DFT results

Q: What does PBEsol give for RhIr<sub>3</sub>P<sub>4</sub>S<sub>4</sub> in R3?
A: The hole conductivity effective mass (directional harmonic mean) is 0.506 mₑ, the Hill-averaged shear modulus G<sub>H</sub> is 129.6 GPa, the modulus of elasticity (Hill average) is 321.4 GPa, the ω<sub>max</sub>(Γ) of the simulation cell is 466.5 cm^-1, the ΔE<sub>mix</sub> vs. P213 IrPS and P213 RhPS is -0.269 meV/atom and the polycrystalline Poisson's ratio ν (Hill average) is 0.240.

Q: What does r2SCAN+rVV10 give for NiS<sub>6</sub>F<sub>2</sub> in C2/m?
A: The hole conductivity effective mass (directional harmonic mean) is 1.321 mₑ.

Q: What does r2SCAN give for PdBa<sub>2</sub>H<sub>4</sub> in I4/mmm (remark: doubtful: two programs disagree under PBEsol)?
A: The hole conductivity effective mass (directional harmonic mean) is 1.916 mₑ.

Q: What does MGGAC give for As₂Sb₂SeSTe₄ in P2/m, No. 10?
A: The hole conductivity effective mass (directional harmonic mean) is 0.180 mₑ.

Task: estimate the r2SCAN+rVV10 result for CdMg2Zn2S2Te3 in Cm (remark: doubtful).
Answer: hole conductivity effective mass (directional harmonic mean) 0.373 mₑ

Task: estimate the r2SCAN result for NbAu<sub>3</sub>SeTe<sub>3</sub> in R3m.
Answer: hole conductivity effective mass (directional harmonic mean) 0.305 mₑ

Task: estimate the r2SCAN result for AlMnSi in I4mm (remark: doubtful).
Answer: hole conductivity effective mass (directional harmonic mean) 1.097 mₑ

Q: What does OFR2 give for GaIn<sub>2</sub>AlTe<sub>2</sub>SeS in Cm?
A: The hole conductivity effective mass (directional harmonic mean) is 0.381 mₑ.

Task: estimate the TASK result for CuLi<sub>5</sub>O<sub>4</sub> in C2/m (remark: doubtful).
Answer: hole conductivity effective mass (directional harmonic mean) 3.183 mₑ

Task: estimate the PBEsol result for BeMgSi<sub>2</sub>As<sub>4</sub> in I-4.
Answer: hole conductivity effective mass (directional harmonic mean) 0.252 mₑ, Hill-averaged shear modulus G<sub>H</sub> 38.40 GPa, modulus of elasticity (Hill average) 97.64 GPa, elastic stiffness c11 106.9 GPa and elastic stiffness c12 51.15 GPa

Task: estimate the r2SCAN result for Al<sub>2</sub>BP<sub>2</sub>As in I-4m2.
Answer: hole conductivity effective mass (directional harmonic mean) 0.303 mₑ

Q: What does r2SCAN give for SnMgK<sub>2</sub>S<sub>4</sub> in I-42m?
A: The hole conductivity effective mass (directional harmonic mean) is 1.056 mₑ.

Task: estimate the HSE06 result for YLaRbKTeS<sub>3</sub> in Pm.
Answer: hole conductivity effective mass (directional harmonic mean) 0.539 mₑ, Hill-averaged shear modulus G<sub>H</sub> 20.92 GPa, modulus of elasticity (Hill average) 52.46 GPa, ω<sub>max</sub>(Γ) of the simulation cell 248.6 cm^-1, ΔE<sub>mix</sub> vs. P2/m KRbLaYTe<sub>4</sub> and P2/m KRbLaYS<sub>4</sub> 16.98 meV/atom and polycrystalline Poisson's ratio ν (Hill average) 0.254

Task: estimate the PBEsol result for Sc<sub>4</sub>SiO<sub>8</sub> in C2/m.
Answer: hole conductivity effective mass (directional harmonic mean) 1.903 mₑ, Hill-averaged shear modulus G<sub>H</sub> 64.04 GPa, modulus of elasticity (Hill average) 169.3 GPa, polycrystalline Poisson's ratio ν (Hill average) 0.322 and v<sub>L</sub> (polycrystal) 7.985 km/s

Q: What does PBEsol give for AlNaCs<sub>2</sub>Br<sub>5</sub>F in I4mm?
A: The hole conductivity effective mass (directional harmonic mean) is 0.931 mₑ, the Hill-averaged shear modulus G<sub>H</sub> is 10.17 GPa, the modulus of elasticity (Hill average) is 26.11 GPa, the ω<sub>max</sub>(Γ) of the simulation cell is 603.9 cm^-1, the polycrystalline Poisson's ratio ν (Hill average) is 0.284 and the v<sub>L</sub> (polycrystal) is 2.832 km/s.

Task: estimate the r2SCAN result for Cd<sub>2</sub>PbRb<sub>2</sub>Te<sub>4</sub> in C2/m.
Answer: hole conductivity effective mass (directional harmonic mean) 0.694 mₑ